We ran LAK on r²SCAN geometries on an O atom (bonded to 1 Ga and 2 Zn; 2.88 Å from the defect) at interstitial H (charge +1; as a hydroxyl; nearest metals Zn at 2.6 Å, In at 2.6 Å, In at 2.7 Å, Zn at 2.9 Å and Zn at 3.1 Å) in low-density a-InGaZnO4 model with ρ = 5.24 g·cm⁻³ (remark: such values missed their lab check; a learned potential made the glass) and found that its quadrupole coupling C_Q of ¹⁷O is -4.26 MHz.